{"formula": "amorphous In-Ga-O with In:Ga = 1:2", "case": "Ga atom (bonded to 4 O; to 5 O without the defect; 3.68 Å from the defect) at interstitial H (charge -1; as H on metal; nearest metals Ga at 1.6 Å, In at 2.5 Å, Ga at 2.7 Å, Ga at 2.8 Å and In at 3.5 Å)", "xc": "LAK on r2SCAN geometries", "remark": "such values missed their lab check; a learned potential made the glass; usually not the lowest form at this charge; includes a lasting rearrangement of the glass", "C_Q (e²qQ/h) of ⁷¹Ga [MHz]": 13.9}